compound & space group & method & reflectivity at 450 nm [%] & reflectivity at 550 nm [%] & reflectivity at 633 nm [%] & reflectivity at 650 nm [%] \\
\hline
trigonal Ga$_2$N$_2$Nb$_3$Ti & P3m1 & DFT-r2SCAN & 59 & 54 & 54 & 54 \\
tetragonal HfMo$_3$Nb$_2$ & P4/mmm & DFT-r2SCAN & 52 & 53 & 57 & 58 \\
hexagonal NiRhTa & P6$_3$/mmc & DFT-r2SCAN & 53 & 48 & 46 & 47 \\
Yb2O2Se & P-3m1 & DFT-r2SCAN & 13 & 12 & 11 & 11 \\
tetragonal Ca$_2$MgPt$_4$Si$_3$ & P$\bar{4}$m2 & DFT-r2SCAN & 46 & 55 & 61 & 62 \\
hexagonal B$_6$C$_3$Ce$_2$Sc & P6/mmm & DFT-r2SCAN & 44 & 54 & 54 & 54 \\
rhombohedral RhSe$_6$Ti$_3$ & R$\bar{3}$ & DFT-r2SCAN & 39 & 37 & 40 & 41 \\
Cu8AuAl2 & C2/m & DFT-r2SCAN & 53 & 62 & 81 & 83 \\
orthorhombic MoSi & Cmcm & DFT-r2SCAN & 44 & 52 & 49 & 48 \\
Sc4AsS2 & Cmcm & DFT-r2SCAN & 36 & 42 & 45 & 46 \\
orthorhombic Pd$_2$Ti & Immm & DFT-r2SCAN & 52 & 51 & 47 & 48 \\
orthorhombic Ca$_2$Cu$_2$Zn & Immm & DFT-r2SCAN & 59 & 69 & 73 & 74 \\
cubic AlCuHfNi & F$\bar{4}$3m & DFT-r2SCAN & 35 & 42 & 46 & 49 \\
tetragonal Cu$_4$FeSc$_5$ & P4/mmm & DFT-r2SCAN & 33 & 38 & 44 & 46 \\
tetragonal BV$_2$ & I4/mcm & DFT-r2SCAN & 56 & 57 & 59 & 59 \\
orthorhombic Ga$_8$Pt$_3$Sr$_3$ & Immm & DFT-r2SCAN & 52 & 57 & 59 & 59 \\
monoclinic TaTe$_4$W & Cm & r2SCAN+rVV10 & 39 & 35 & 36 & 35 \\
orthorhombic Ag$_7$In$_2$Mg$_2$ & Imm2 & DFT-r2SCAN & 73 & 76 & 76 & 76 \\
TiNbMn & Imma & DFT-r2SCAN & 54 & 61 & 62 & 62 \\
monoclinic Au$_3$Ba$_3$Zn$_8$ & C2/m & DFT-r2SCAN & 58 & 59 & 65 & 65 \\
tetragonal B$_2$GaLa$_2$Rh$_5$ & P4/mbm & DFT-r2SCAN & 43 & 45 & 45 & 45 \\
cubic Rh$_3$S$_4$ & Fd$\bar{3}$m & DFT-r2SCAN & 47 & 47 & 44 & 44 \\
La4Pt3Au & Pmm2 & DFT-r2SCAN & 43 & 37 & 43 & 45 \\
trigonal Be$_8$Os$_3$Ta & P3m1 & DFT-r2SCAN & 57 & 51 & 55 & 56 \\